Simulation summary

DFT (r2SCAN) gives amorphous Si1O1.45N0.36 on InGaSb2 (remark: a learned potential made the glass; this method failed its lab check) an insulator mass density ρ of 2.407 g/cm3 and an ε_∞ of the gate dielectric of 2.474.

DFT (r2SCAN) predicts that AlNi on a-SiO2 (remark: a learned potential made the glass) has an effective work function of 4.112 eV, a vacuum work function of the electrode cleaved from the insulator of 4.335 eV and a work per unit area to separate the interface without relaxation of 0.669 J m-2.

hybrid DFT (HSE06) gives cubic AlAs(110) on tetragonal AlInAs2(100) [zincblende (110)], coincidence cell 3 (remark: this method missed its lab check) a valence-band edge of the film above that of the substrate of -0.45 eV and a conduction-band edge of the film above that of the substrate of 0.12 eV.

r²SCAN with HSE06 band edges gives largely disordered W3La on a-HfO2 (remark: a learned potential made the glass; doubtful) a p-type barrier height of 4.456 eV.

r²SCAN+rVV10 predicts that rhombohedral LaCuO2(01-12) with a cubic TaC(100) overlayer has a shortest interatomic distance across the interface of 1.89 Å and a potential step due to the interface dipole of 1.05 eV.

DFT (r2SCAN) gives N-terminated diamond(110) with an YPd3 overlayer a specific interfacial energy of 5.18 J m-2.

DFT (r2SCAN) predicts that AlSb(110) with a VSi2 overlayer has a specific interfacial energy of 1.35 J m-2.

r²SCAN with HSE06 band edges predicts that β-Ga2O3(001) with a TaAl3 overlayer (remark: this method failed its lab check) has an n-type barrier height of -0.08 eV and a p-type barrier height of 4.27 eV.